Computed values

Compound, Space group, Theory, Result
Ag2PdRuF8, P-1, r2SCAN, distance to the next valence band of its spin 0.00 eV
Tl2RuCl2F4, P-1, r2SCAN, distance to the next valence band of its spin 0.12 eV
KTlTcBr6, P-31c, r2SCAN+rVV10, distance to the next valence band of its spin 0.34 eV
Fe3Cr2V(PO4)6, P1, r2SCAN+U, distance to the next valence band of its spin 0.21 eV; distance to the valence top of the other spin 1.63 eV
Ba4TiIrO8, Cmmm, r2SCAN, distance to the next valence band of its spin 0.00 eV
Fe2ScOsO8, Cmmm, r2SCAN+U, distance to the next valence band of its spin 0.24 eV
CuCoF5, Immm, r2SCAN+U, distance to the next valence band of its spin 0.67 eV
Ca3Mn3N5, P-1, r2SCAN, distance to the next valence band of its spin 0.01 eV
ZnFeGaO4, Imma, r2SCAN+U, distance to the next valence band of its spin 0.12 eV
NaLi2NpCl6, R3, r2SCAN, distance to the next valence band of its spin 0.10 eV; distance to the valence top of the other spin 2.71 eV
Ra3MnTa2O9, P-3m1, r2SCAN+U, distance to the next valence band of its spin 0.00 eV
Cs2AgCdF6, I4/mmm, r2SCAN, distance to the next valence band of its spin 0.11 eV